We ran HSE06 ΔSCF on r2SCAN geometries on an In atom (neighbours O at 2.16, 2.18, 2.19 and 2.33 Å; H at 1.73 Å; nearest metal In at 3.16 Å; 1.73 Å from the defect) at interstitial H (charge -1; as H on metal; nearest metals In at 1.7 Å, Ga at 3.1 Å, Ga at 3.5 Å, Zn at 3.7 Å and Ga at 3.7 Å) in underdense amorphous InGaZnO4 of density 5.24 g/cm³ (remark: not checked against measurements; a learned potential made the glass; usually not the lowest form at this charge; without the cell's charged background, about 0.2 eV higher per unit of positive charge) and found that its In 3d core-level binding energy shift relative to the In average in the defect-free film is 0.46 eV.